Calculated properties

compound	symmetry	method	specific surface energy [J/m^2]
Zr₂TaC₂(101̄) surface	C2/c, no. 15	r2SCAN	1.99
Pd₈InB(101̄0) surface	P3m1, no. 156	r2SCAN	1.57